According to BEEF-vdW on rev-vdW-DF2 geometries, an ordered monolayer of the phosphonic acid C12H11O3P (R-PO(OH)2 → RPO3H* + ½ H2, R = biphenyl-4-yl) on clean Cu(111) (5.21 molecules per square nanometre, with 2 in the computational cell) (remark: this kind of calculation missed its lab check; such changes were mostly too negative) has a work-function modification Δϕ due to the coating of -1.21 eV.